First-principles data

## C_i in the Mo(110)/a-SiO2/Mo(110) stack with 1.8 excess O per nm², at interface 1, within the outer electrode plane, coverage 8.9×10¹³ cm⁻²
hybrid DFT (HSE06) results
remark: one site in one model
carbon Bader charge: -1.43 e

## SiO2(101) in the α-cristobalite phase functionalized with Si-H groups at 4.9 nm⁻², reaction Si-H* + BuSH → Si-SBu* + H2 (BuSH = butanethiol), 1.63 nm² periodic slab model
r²SCAN+rVV10 results
d_S-Si (new bond, product state): 2.11 Å

## Si(110) with adsorbed H covering the rest of the surface, band of the Si-H stretch of SiH bonded to three Si (3 modes per cell) at the reacting site after the step BH3(g) → BH2* + H* (at two bonded surface atoms (bare Si and bare Si)), slab model with a cell area of 1.3 nm²
r²SCAN+rVV10 results
remark: the product may have lower forms
harmonic freq. (intensity-weighted avg.): 2155 1/cm
Morse estimate of the anharmonic vibrational wave number: 2076 1/cm
harmonic frequency ω of the deuterated analog (D for H): 1550 1/cm

## amorphous InGaZnO4 (a-InGaZnO4), O atom (bonded to 2 In, 1 Ga and 1 Zn; 3.06 Å from the defect) at an O vacancy (charge 0; the missing O was bonded to 1 In, 1 Ga and 2 Zn; nearest metals Ga at 1.5 Å, Zn at 1.7 Å, In at 2.3 Å, Zn at 2.6 Å and Zn at 3.3 Å)
LAK on r²SCAN geometries results
remark: such values missed their lab check; a learned potential made the glass
¹⁷O quadrupolar coupling constant C_Q: 2.57 MHz

## added Al atom in a-AlN, charge state +1, ground-state site in each structural model, averaged over models
DFT (r2SCAN) results
remark: a learned potential made the glass; an electronic state is unsure
Bader charge on the Al atom: 1.92 e
net magnetic moment (spin): 0 Bohr magnetons

## non-crystalline In-Ga oxide of metal composition In:Ga = 1:2, In atom (bonded to 6 O; 3.98 Å from the defect) at interstitial H (charge +1; as a hydroxyl; nearest metals Ga at 2.3 Å, In at 2.5 Å, Ga at 2.7 Å, Ga at 2.8 Å and In at 3.1 Å)
DFT (r2SCAN) results
remark: not checked against measurements; a learned potential made the glass; without the cell's charged background, about 0.2 eV higher per unit of positive charge; with the core hole its sign may differ
initial-state In 1s core-level binding energy shift relative to the In average in the defect-free film: 0.10 eV
ΔE_B(In 1s, initial state) with respect to the same site in the defect-free cell: 0.10 eV

## non-crystalline Ga-Zn oxide of metal composition Ga:Zn = 1:5, Ga atom (neighbours O at 1.84, 1.84 and 1.85 Å; H at 1.73 Å; nearest metal Zn at 2.78 Å; 1.73 Å from the defect) at an O vacancy holding one H (charge 0; as H on metal; the missing O was bonded to 2 Ga and 1 Zn; nearest metals Ga at 1.9 Å, Ga at 2.0 Å, Ga at 2.5 Å, Zn at 2.5 Å and Zn at 3.1 Å)
LAK on r²SCAN geometries results
remark: not checked against measurements; a learned potential made the glass; the isotropic part lacks core polarization; this form is never the stable one in HSE06
isotropic hyperfine parameter for ⁶⁹Ga: 33.5 MHz
principal hyperfine parameter A_ii(⁶⁹Ga), smallest by absolute value: 30.0 MHz
gallium-69 principal hyperfine parameter A of intermediate magnitude: 31.0 MHz
gallium-69 principal hyperfine parameter A of largest magnitude: 39.6 MHz

## an O vacancy near the interface of amorphous Hf0.5Zr0.5O2 on amorphous SiO2, 3.1 Å into the amorphous SiO2 from interface 1, at a site bonded to 2 Si
HISS results
remark: one site in one model; a nearby site is lower; a lower state of another sort isn't counted; not converged with the cell's size; the same calculation in HSE06 missed its lab check
effective correlation energy U_eff at charge state +1: -1.27 eV

## TiN(100) (clean surface), reaction benzotriazole → C6H5N3* (with its ring open), in-plane cell area 1.16 nm², pressure of the gas 10 Pa
transition-state theory on r²SCAN+rVV10 results
remark: this method missed its lab check on sticking probabilities; the product can fall back, so it assumes a further step that takes 1 s
log10(r_net / s⁻¹) per site at 150 °C, competing reactions neglected: 4.4
log10(r_net / s⁻¹) per site at 250 °C, competing reactions neglected: 4.3
log10(r_net / s⁻¹) per site at 350 °C, competing reactions neglected: 3.6
log10(r_net / s⁻¹) per site at 450 °C, competing reactions neglected: 1.3

## amorphous SiO2 with a monoclinic HfO2(001) overlayer, Hf atom (bonded to 5 O at 1.97 to 2.17 Å; 2.3 Å from the defect's centre; 1.2 Å into the monoclinic HfO2 from the interface) at an O vacancy (charge +2; 0.5 Å into the monoclinic HfO2 from the interface) in a stack
hybrid DFT (HSE06) results
remark: one small model of the interface; atoms move off their sites
q_Hf (IAO, ground state): 1.61 e

## amorphous Si3N4 with 4.3 NH2 and 4.3 NH per nm², reaction Ru(tmm)(CO)3 → Ru(tmm)(CO)2* + CO (Ru(tmm)(CO)3 = tricarbonyl(trimethylenemethane)ruthenium) at a full inhibitor layer of 1,2,4-triazole (bound by triazole + NH2* → C2H2N3* + NH3; 3.4 per nm²), less one molecule per cell,, 1.16 nm² cell, gas at 10 Pa
transition-state theory on optB88-vdW//r²SCAN+rVV10 results
remark: not checked against measurements; its edge-sharing tetrahedra may be unusually reactive; one patch of a glass that a learned potential made; the slab has a lower form; with estimated vibrations
log10(r_net / s⁻¹) per site at 150 °C, competing reactions neglected: -12.2
log10(r_net / s⁻¹) per site at 250 °C, competing reactions neglected: -9.9
log10(r_net / s⁻¹) per site at 350 °C, competing reactions neglected: -8.4

## rhombohedral barium titanate [R3m, no. 160], arsenic substituting for titanium
r²SCAN with HSE06 band edges results
remark: the host's gap is unsure; this method missed its lab check
transition level ε(-1/+1) measured from the VBM: 2.67 eV
transition level ε(-1/+1) measured down from the CBM: 1.29 eV